{"compound": "Hf2Ga3", "space_group": "Cmcm", "system": "+1.5% uniaxial strain along [010]", "method": "DFT (PBEsol)", "length of lattice vector a [Å]": 3.292, "unit-cell edge length b [Å]": 25.56, "cell parameter along the c axis [Å]": 4.168, "mass density [g/cm³]": 10.72, "average nearest-neighbor distance ⟨dNN⟩ [Å]": 2.630, "shortest Hf–neighbor distance in the first coordination shell [Å]": 2.812}
{"compound": "Hf₂Zr₂NbS₁₀", "space_group": "#156", "system": "at p = 0.5 GPa", "method": "r2SCAN+D3(BJ)", "length of lattice vector a [Å]": 3.585, "cell parameter along the c axis [Å]": 28.94, "mass density [g/cm³]": 4.912, "average nearest-neighbor distance ⟨dNN⟩ [Å]": 2.530, "shortest Nb–neighbor distance in the first coordination shell [Å]": 2.515, "distance from niobium to the furthest atom in its first coordination sphere [Å]": 2.515}
{"compound": "A15 Mo3Al", "space_group": "Pm-3n", "method": "r2SCAN meta-GGA", "length of lattice vector a [Å]": 4.950, "mass density [g/cm³]": 8.619, "average nearest-neighbor distance ⟨dNN⟩ [Å]": 2.548, "shortest Mo–neighbor distance in the first coordination shell [Å]": 2.475, "distance from molybdenum to the furthest atom in its first coordination sphere [Å]": 3.031, "measured": "a = 4.95 Å (A15), density 8.2 g/cm³"}
{"compound": "KFeSe₂", "space_group": "#15", "system": "under biaxial strain of +1.5% in the (001) plane", "method": "r2SCAN meta-GGA", "length of lattice vector a [Å]": 7.458, "unit-cell edge length b [Å]": 11.94, "cell parameter along the c axis [Å]": 5.641, "mass density [g/cm³]": 3.655, "average nearest-neighbor distance ⟨dNN⟩ [Å]": 2.621, "shortest K–neighbor distance in the first coordination shell [Å]": 3.413}
{"compound": "Pd₂PtC₂", "space_group": "#5", "method": "r2SCAN meta-GGA", "length of lattice vector a [Å]": 9.916, "unit-cell edge length b [Å]": 5.652, "cell parameter along the c axis [Å]": 5.187, "mass density [g/cm³]": 11.45, "average nearest-neighbor distance ⟨dNN⟩ [Å]": 2.040, "cell angle beta (conventional cell) [°]": 120.4}
{"compound": "MgTi₂O₄", "space_group": "#63", "system": "under biaxial strain of +1.5% in the (001) plane", "method": "r2SCAN meta-GGA", "length of lattice vector a [Å]": 2.922, "unit-cell edge length b [Å]": 9.725, "cell parameter along the c axis [Å]": 9.818, "mass density [g/cm³]": 4.381, "average nearest-neighbor distance ⟨dNN⟩ [Å]": 2.033, "shortest Mg–neighbor distance in the first coordination shell [Å]": 2.073, "measured": "unstrained MgTi2O4 (spinel, Fd-3m): density 4.05 g/cm³ (pycnometry)"}
{"compound": "ZrTi₃Ge₂", "space_group": "#42", "system": "+2.4% [100] uniaxial strain", "method": "r2SCAN meta-GGA", "length of lattice vector a [Å]": 5.290, "unit-cell edge length b [Å]": 9.010, "cell parameter along the c axis [Å]": 8.752, "mass density [g/cm³]": 6.053, "average nearest-neighbor distance ⟨dNN⟩ [Å]": 2.682, "shortest Ge–neighbor distance in the first coordination shell [Å]": 2.645}
{"compound": "W₂TiMoTe₈", "space_group": "#156", "method": "r2SCAN+rVV10", "length of lattice vector a [Å]": 3.592, "cell parameter along the c axis [Å]": 28.30, "mass density [g/cm³]": 8.048, "average nearest-neighbor distance ⟨dNN⟩ [Å]": 2.739}
{"compound": "C₄H₅N₂O₃P", "space_group": "#14", "system": "at p = 4 GPa", "method": "r2SCAN+D3(BJ)", "length of lattice vector a [Å]": 7.356, "unit-cell edge length b [Å]": 10.65, "cell parameter along the c axis [Å]": 6.547, "mass density [g/cm³]": 2.073, "average nearest-neighbor distance ⟨dNN⟩ [Å]": 1.188, "shortest N–neighbor distance in the first coordination shell [Å]": 1.082}
{"compound": "Mn₃Fe₃Co₂Ni₂", "space_group": "#99", "method": "DFT (PBEsol)", "remark": "doubtful", "length of lattice vector a [Å]": 2.435, "cell parameter along the c axis [Å]": 17.53, "mass density [g/cm³]": 9.069, "average nearest-neighbor distance ⟨dNN⟩ [Å]": 2.433}
{"compound": "Ni₃Co", "space_group": "#194", "system": "under biaxial strain of +2.4% in the (0001) plane", "method": "DFT (PBEsol)", "length of lattice vector a [Å]": 5.015, "cell parameter along the c axis [Å]": 3.936, "mass density [g/cm³]": 9.103, "average nearest-neighbor distance ⟨dNN⟩ [Å]": 2.439, "shortest Ni–neighbor distance in the first coordination shell [Å]": 2.439, "distance from nickel to the furthest atom in its first coordination sphere [Å]": 2.519}
{"compound": "Nb₈Co₄SnSb₃", "space_group": "#8", "system": "under biaxial strain of -2.4% in the (100) plane", "method": "r2SCAN meta-GGA", "length of lattice vector a [Å]": 11.04, "unit-cell edge length b [Å]": 7.204, "cell parameter along the c axis [Å]": 7.649, "mass density [g/cm³]": 8.771, "average nearest-neighbor distance ⟨dNN⟩ [Å]": 2.499, "shortest Sb–neighbor distance in the first coordination shell [Å]": 2.454}
{"compound": "C₃H₃BrN₂O₃", "space_group": "#11", "system": "under biaxial strain of -0.5% in the (001) plane", "method": "HSE06+D3", "length of lattice vector a [Å]": 6.797, "unit-cell edge length b [Å]": 6.359, "cell parameter along the c axis [Å]": 7.050, "mass density [g/cm³]": 2.217, "average nearest-neighbor distance ⟨dNN⟩ [Å]": 1.270, "shortest N–neighbor distance in the first coordination shell [Å]": 1.221}
{"compound": "L12 NbRu3", "space_group": "Pm-3m", "method": "DFT (PBEsol)", "length of lattice vector a [Å]": 3.851, "mass density [g/cm³]": 11.52, "average nearest-neighbor distance ⟨dNN⟩ [Å]": 2.723}
{"compound": "Sr₄In₃AuN₄", "space_group": "#107", "system": "under biaxial strain of +0.75% in the (001) plane", "method": "r2SCAN meta-GGA", "length of lattice vector a [Å]": 5.414, "cell parameter along the c axis [Å]": 16.67, "mass density [g/cm³]": 6.442, "average nearest-neighbor distance ⟨dNN⟩ [Å]": 2.242, "shortest Au–neighbor distance in the first coordination shell [Å]": 2.097, "distance from gold to the furthest atom in its first coordination sphere [Å]": 2.097}
{"compound": "Ti₃MoSi₄", "space_group": "#47", "system": "under biaxial strain of +3% in the (001) plane", "method": "r2SCAN meta-GGA", "length of lattice vector a [Å]": 3.628, "unit-cell edge length b [Å]": 4.482, "cell parameter along the c axis [Å]": 7.314, "mass density [g/cm³]": 4.914, "average nearest-neighbor distance ⟨dNN⟩ [Å]": 2.570, "shortest Ti–neighbor distance in the first coordination shell [Å]": 2.564}
{"compound": "Hg₄ZnSeTe₄", "space_group": "#160", "system": "+0.5% [0001] uniaxial strain", "method": "r2SCAN meta-GGA", "length of lattice vector a [Å]": 4.526, "cell parameter along the c axis [Å]": 55.84, "mass density [g/cm³]": 7.329, "average nearest-neighbor distance ⟨dNN⟩ [Å]": 2.740, "shortest Hg–neighbor distance in the first coordination shell [Å]": 2.672, "distance from mercury to the furthest atom in its first coordination sphere [Å]": 2.847}
{"compound": "Ru₄SiGe", "space_group": "#26", "method": "DFT (PBEsol)", "length of lattice vector a [Å]": 4.037, "unit-cell edge length b [Å]": 7.447, "cell parameter along the c axis [Å]": 5.277, "mass density [g/cm³]": 10.57, "average nearest-neighbor distance ⟨dNN⟩ [Å]": 2.458}
{"compound": "Ga₃AlP₂As₂", "space_group": "#42", "system": "under biaxial strain of +0.5% in the (100) plane", "method": "HSE06 hybrid DFT", "length of lattice vector a [Å]": 7.850, "unit-cell edge length b [Å]": 7.911, "cell parameter along the c axis [Å]": 11.20, "mass density [g/cm³]": 4.279, "average nearest-neighbor distance ⟨dNN⟩ [Å]": 2.402, "shortest P–neighbor distance in the first coordination shell [Å]": 2.388}
{"compound": "Y₂Pt₃PdGa₂", "space_group": "#156", "method": "r2SCAN meta-GGA", "length of lattice vector a [Å]": 4.349, "cell parameter along the c axis [Å]": 9.111, "mass density [g/cm³]": 11.23, "average nearest-neighbor distance ⟨dNN⟩ [Å]": 2.693}
{"compound": "La4Ag2PbGa", "space_group": "R-3m", "method": "r2SCAN meta-GGA", "length of lattice vector a [Å]": 5.459, "cell parameter along the c axis [Å]": 26.78, "mass density [g/cm³]": 7.556, "average nearest-neighbor distance ⟨dNN⟩ [Å]": 3.251, "shortest Ag–neighbor distance in the first coordination shell [Å]": 3.242, "distance from silver to the furthest atom in its first coordination sphere [Å]": 3.889}
{"compound": "SnPtS2Te2", "space_group": "Imm2", "system": "-2% uniaxial strain along [010]", "method": "r2SCAN meta-GGA", "length of lattice vector a [Å]": 7.683, "unit-cell edge length b [Å]": 7.685, "cell parameter along the c axis [Å]": 10.73, "mass density [g/cm³]": 6.637, "average nearest-neighbor distance ⟨dNN⟩ [Å]": 2.560, "shortest Sn–neighbor distance in the first coordination shell [Å]": 2.587}
{"compound": "VPt₂SSe₅", "space_group": "#156", "method": "rev-vdW-DF2", "length of lattice vector a [Å]": 3.675, "cell parameter along the c axis [Å]": 15.68, "mass density [g/cm³]": 7.858, "average nearest-neighbor distance ⟨dNN⟩ [Å]": 2.502}
{"compound": "SrCa₇Ni₄", "space_group": "#1", "system": "under biaxial strain of +4.5% in the (100) plane", "method": "r2SCAN meta-GGA", "length of lattice vector a [Å]": 7.303, "unit-cell edge length b [Å]": 7.585, "cell parameter along the c axis [Å]": 8.169, "mass density [g/cm³]": 2.634, "average nearest-neighbor distance ⟨dNN⟩ [Å]": 2.711, "shortest Ni–neighbor distance in the first coordination shell [Å]": 2.286}